First-principles data

When NiPd2Pt (space group C2/m) is calculated with r2SCAN, the Re(ε) at 633 nm is -16 and the imaginary dielectric function ε_2(633 nm) is 23.